First-principles data

Within EAM (force field), cubic CuNi7 (space group Fm-3m, No. 225) is found to have a volume of 11.0 Å³ per atom.
TiTa4Ru5 (space group P4/mmm) was studied in PET-OMAD-S (machine-learned potential), where its volume equals 15.2 Å³ per atom.
trigonal ZrTaNb4N6 (space group P3m1, No. 156) was studied in PBE, where its volume equals 11.0 Å³ per atom.
Within SevenNet-l3i5 (machine-learned potential), rhombohedral NaLiTa2O6 (space group R3, No. 146) is found to have a volume of 12.5 Å³ per atom.
orthorhombic TiGeSi (space group Fdd2, No. 43) (at 3 GPa) was studied in PBE, where its volume equals 14.8 Å³ per atom.
In4PAs2Sb (space group Cm) (-2.25% biaxial strain in the (001) plane) was studied in MACE-MPA-0 (machine-learned potential), where its volume equals 29.7 Å³ per atom.
TaMoN2Br2 (space group P-6m2) was studied in PBE+D3(BJ), where its volume equals 15.0 Å³ per atom.
InGaSe2 (space group R3m) (+1.5% uniaxial strain along [1-100]) was studied in rev-vdW-DF2, where its volume equals 27.4 Å³ per atom.